First-principles data

[MACE-MPA-0 (machine-learned potential)] Pt3In4 (R-3m) (remark: doubtful: the cell is unstable against strain in DFT): bulk modulus B = 104 GPa
[HSE06] TiMo2Al9 (Fmmm): bulk modulus B = 140 GPa
[PBEsol] Mn2 Os1 Sn1 (F-43m, #216) (remark: doubtful): bulk modulus B = 201 GPa
[MACE-MPA-0 (machine-learned potential)] Hg4 Se3 Te1 (Cm, #8): bulk modulus B = 38 GPa
[r2SCAN] Ni1 O2 Zn1 (Pmmm, #47): bulk modulus B = 205 GPa
[PET-MAD-S 1.6 (machine-learned potential)] Rb2AgInI4 (P2/m): bulk modulus B = 14 GPa
[PBEsol] Au1 Ba1 In1 (P-6m2, #187): bulk modulus B = 42 GPa
[PBEsol] Hf4AlSnC2 (P-6m2): bulk modulus B = 147 GPa